When CaBiUO2 [I4mm] is calculated with r2SCAN, the cell volume per atom is 21 Å3/atom.